DFT results

## La2Ni2O5 (No. 15), S_O center (4-fold site), 1 out of 20
r2SCAN+rVV10 results
net spin moment of the cell: 8 μB
largest spin moment on one atom: 1.593 μB

## NiTa2O6 (No. 136)
LDA+U results
calculated widest gap near the Fermi level: 2.576 eV
calculated gap between filled and empty levels: 2.576 eV

## Hf6VAs2 (No. 189), (10-10) surface, 19.1 Å thick
PET-MAD-S 1.6 (machine-learned potential) results
surface energy: 1.64 J/m²

## Li2PbO3 (C2/c), (010) surface, 9.3 Å film
DFT (PBEsol) results
surface energy: 1.41 J/m²

## IrIn8O8 (No. 139), C_i^{0} center, relative to the pure elements, supercell of 34 atoms
DFT-LDA results
remark: doubtful: it includes the strain energy of another functional's geometry
formation energy: 1.46 eV

## V2MoPd (No. 123), (110) surface, 4.3 Å thick
vdW-DF3-opt2 results
density of states within about 0.2 eV of the Fermi level: 1.261 states/eV per atom

## Al4Hf2ZrC6 (No. 160), V_C^{0} center (site 3 of 6), simulation box of 52 atoms
r2SCAN meta-GGA results
mean outward shift of the defect site's first shell of neighbours: 0.106 Å
largest shift of a host atom: 0.154 Å

## Cd2Zn3STe4 (R3m)
DFT-LDA results
remark: doubtful: it includes the strain energy of another functional's geometry
formation energy: -0.40 eV per atom

## Ta2NbMoTe8 (No. 44)
DFT-LDA results
remark: doubtful: it includes the strain energy of another functional's geometry
formation energy: -0.29 eV per atom

## Ga2GeSe (No. 122), (110) surface, 4.0 Å thick
DFT (PBEsol) results
electron affinity: 3.84 eV

## KCaBrI2 (P21/m), (010) surface, 6.9 Å film
HSE03 results
remark: doubtful: it includes the strain energy of another functional's geometry
surface energy: 0.20 J/m²

## LiNbO3-type LiTaO3, Ge_O center, 1 out of 24
r2SCAN meta-GGA results
calculated widest gap near the Fermi level: 2.683 eV
calculated gap between filled and empty levels: 0.787 eV
experiment: undoped LiTaO3 (R3c): band gap 4.7 eV